the product complex of the gas-phase ligand exchange HfH2F2 + SiH4 → HfH3F + SiH3F, singlet by ωB97X-D3(BJ) => Hf–F distance (bond broken in the reaction) 2.31 Å, Hf-F Mayer bond order (bond broken by the reaction) 0.22, Si–H distance (bond broken in the reaction) 2.62 Å, Si-H Mayer bond order (bond broken by the reaction) 0.07, Hf–H distance (bond formed in the reaction) 1.88 Å, Hf-H MBO (bond formed on reaction) 0.88